DFT results

hydroxylated α-cristobalite SiO2(101) (single silanols, 4.9 OH/nm²), surface O atom (bonded to Si, and to Cu of the adsorbate; 0.4 Å below the adsorbate-free surface's top heavy atom) beside the adsorbed product of the step O-Cu(hfac)* + HCOOH → O-Cu(O2CH)* + Hhfac (earlier: Cu(hfac)2 binds at O-H and loses hfac as Hhfac), surface coverage 0.61 nm⁻² by r²SCAN+rVV10 (remark: the product may have lower forms) -> O-Si bond distance 1.60 angstrom, substrate–adsorbate bond distance d(O–Cu) 1.85 angstrom